crystal & space group & theory & result \\
\hline
Mn-Au-Al compound Mn₂Au₃Al & Cmmm & r2SCAN meta-GGA & EFG tensor eigenvalue Vzz for Al -0.43 ×10²¹ V/m²; asymmetry parameter of the electric field gradient at Al 0.07; magnitude of e²qQ/h at the Al site 1.54 MHz; highest-frequency Al NQR line 0.461 MHz \\
Y-Mg-Ag compound Y₄MgAg₃ & Pmmm & r2SCAN meta-GGA & EFG tensor eigenvalue Vzz for Mg -0.54 ×10²¹ V/m²; asymmetry parameter of the electric field gradient at Mg 0.61; magnitude of e²qQ/h at the Mg site 2.60 MHz; highest-frequency Mg NQR line 0.734 MHz \\
potassium tungsten nitride K₃WN₃ & Cmcm & r2SCAN meta-GGA & EFG tensor eigenvalue Vzz for W 10.6 ×10²¹ V/m²; asymmetry parameter of the electric field gradient at W 0.72 \\
RbAg2TaBr8 & P-1 & r2SCAN+rVV10 & EFG tensor eigenvalue Vzz for Ta 9.73 ×10²¹ V/m²; asymmetry parameter of the electric field gradient at Ta 0.55; magnitude of e²qQ/h at the Ta site 746 MHz; highest-frequency Ta NQR line 155 MHz \\
lithium thallium aluminum oxide Li₂TlAlO₄ & I-42m & r2SCAN meta-GGA & EFG tensor eigenvalue Vzz for Li 0.065 ×10²¹ V/m²; asymmetry parameter of the electric field gradient at Li 0.00; magnitude of e²qQ/h at the Li site 0.063 MHz; highest-frequency Li NQR line 0.031 MHz; EFG tensor eigenvalue Vzz for Tl 22.4 ×10²¹ V/m²; asymmetry parameter of the electric field gradient at Tl 0.00 \\
magnesium nickel fluoride MgNiF₄ & Cmmm & r2SCAN+U & EFG tensor eigenvalue Vzz for Mg 0.69 ×10²¹ V/m²; asymmetry parameter of the electric field gradient at Mg 0.46; magnitude of e²qQ/h at the Mg site 3.30 MHz; highest-frequency Mg NQR line 0.954 MHz; EFG tensor eigenvalue Vzz for Ni -1.08 ×10²¹ V/m²; asymmetry parameter of the electric field gradient at Ni 0.25 \\
Cs-Au-Tl compound Cs₄Au₃Tl & Pmm2 & r2SCAN meta-GGA & EFG tensor eigenvalue Vzz for Tl 35.0 ×10²¹ V/m²; asymmetry parameter of the electric field gradient at Tl 0.89 \\
Mn2Pd3Pt & Cmmm & r2SCAN meta-GGA & EFG tensor eigenvalue Vzz for Mn -0.33 ×10²¹ V/m²; asymmetry parameter of the electric field gradient at Mn 0.55; magnitude of e²qQ/h at the Mn site 2.63 MHz; highest-frequency Mn NQR line 0.749 MHz \\
InGaSeS & P3m1 & r2SCAN+rVV10 & EFG tensor eigenvalue Vzz for In -14.8 ×10²¹ V/m²; asymmetry parameter of the electric field gradient at In 0.00; magnitude of e²qQ/h at the In site 276 MHz; highest-frequency In NQR line 46.0 MHz; EFG tensor eigenvalue Vzz for Ga -6.62 ×10²¹ V/m²; asymmetry parameter of the electric field gradient at Ga 0.00 \\
Pd-Au-In compound Pd₈Au₂In & C2/m & r2SCAN meta-GGA & EFG tensor eigenvalue Vzz for In -1.06 ×10²¹ V/m²; asymmetry parameter of the electric field gradient at In 0.05; magnitude of e²qQ/h at the In site 19.7 MHz; highest-frequency In NQR line 3.29 MHz \\
manganese cobalt germanide Mn₃Co₄Ge & I4/mmm & r2SCAN meta-GGA & EFG tensor eigenvalue Vzz for Co -0.37 ×10²¹ V/m²; asymmetry parameter of the electric field gradient at Co 0.12; magnitude of e²qQ/h at the Co site 3.77 MHz; highest-frequency Co NQR line 0.807 MHz; EFG tensor eigenvalue Vzz for Ge 0.52 ×10²¹ V/m²; asymmetry parameter of the electric field gradient at Ge 0.00 \\
bismuth indium sulfide BiInS₂ & P2₁/m & r2SCAN+rVV10 & EFG tensor eigenvalue Vzz for Bi -30.7 ×10²¹ V/m²; asymmetry parameter of the electric field gradient at Bi 0.37; magnitude of e²qQ/h at the Bi site 313 MHz; highest-frequency Bi NQR line 51.6 MHz; EFG tensor eigenvalue Vzz for In -16.6 ×10²¹ V/m²; asymmetry parameter of the electric field gradient at In 0.40 \\